Calculated properties

La2Pd2Ag in Cmmm, -3% biaxial strain in the (001) plane by r²SCAN -> DOS near EF (about ±0.2 eV) 0.668 states/eV per atom, strain energy per atom 17.07 meV/atom, average in-plane stress (tensile positive) -3.709 GPa